Formula, System, Method, Remark, Passivation reaction energy (negative if exothermic) exchanging atoms with hcp Y and hcp Hf (Fermi level at mid-gap of monoclinic HfO2) [eV]
an O vacancy with 2 Y in place of 2 Hf beside it near the interface of monoclinic HfO2(001) on amorphous SiO2, 0.2 Å into the monoclinic HfO2 from interface 1, HISS, one site in one model; the defect moves or rebonds away from this site; a hybrid's energy for a metal is a doubtful reference; not checked against measurements, 1.15